Calculated properties

r²SCAN gives Sc2Hf2Zr (Cmcm) a net magnetic moment of 0.00 μB per atom.
r²SCAN predicts that Y3Co7Zn2 (R-3m) has a net magnetic moment of 0.74 μB per atom.
r²SCAN predicts that monoclinic La(SeO3)2 (P2_1/c, monoclinic) has a net magnetic moment of 0.00 μB per atom.
r²SCAN predicts that tetragonal V4Zn5 (I4/mmm, tetragonal) has a net magnetic moment of 0.00 μB per atom.